| Compound | System | Functional | Remark | Result |
|---|---|---|---|---|
| self-trapped holes (a peroxide at charge +2) in amorphous In-Zn oxide (In:Zn = 1:1) | mean over sites at the top of the valence band, Fermi level at the conduction band minimum, against the perfect film | DD-PBE0 | a learned potential made the glass; not checked against measurements, and a related check on crystals missed | formation energy in charge state +2 2.90 eV |
| Cl on O's site in amorphous InGaZnO4 | at an O site originally bonded to In at 2.06 Å, Zn at 2.16 Å, In at 2.21 Å, In at 2.24 Å, Fermi level at the conduction band minimum, against ½Cl2 and ½O2 | r2SCAN meta-GGA | a learned potential made the glass; not checked against measurements; one site in one model; in a larger cell the conduction band may take its electrons; the ion has left its site, so it's more like an interstitial near a neutral vacancy; includes a lasting rearrangement of the glass | formation energy in charge state -1 2.87 eV |